Calculated properties

According to r²SCAN, Co2 Fe13 (C2/m, No. 12) has a calculated density of 8.07 g/cc, an energy relative to competing phases of 7 meV atom⁻¹, an energy of cohesion of 4.74 eV per atom and a density of states at the Fermi level of 0.67 per eV per atom. At the r²SCAN level, a chromium monogermanide(201) slab (P213, No. 198) shows a WF of 4.5 eV. According to r²SCAN+rVV10, calcium monophosphide (P-62m, No. 189) has a V/N of 24 Å³/atom. At the GGA-PBEsol level, Sm2FeGe4 (Amm2) shows a ΔHf of -0.7 eV per atom. At the AFQMC on the volume (with the RPA's size correction) level, YZnPO (R-3m) shows a B0 (AFQMC) of 108.5 GPa, a volume from auxiliary-field quantum Monte Carlo of 16.39 Å³/atom and a ΔV/V (AFQMC − DFT) of -0.1 %. At the r²SCAN, Reuss's bound at 300 K level, Co6Sn2B (Fm-3m) shows a Reuss bulk modulus KR at 300 K (r2SCAN) of 154.4 GPa. According to r²SCAN, ScPtBi (F-43m) has a calculated density of 10.92 g/cc, an energy relative to competing phases of -166 meV atom⁻¹, an energy of cohesion of 5.05 eV per atom and a density of states at the Fermi level of 0.01 per eV per atom. At the r²SCAN level, a Li3 Mo1 O4(023) slab (Pmmn, No. 59) shows a surface formation energy of 0.5 J/m2.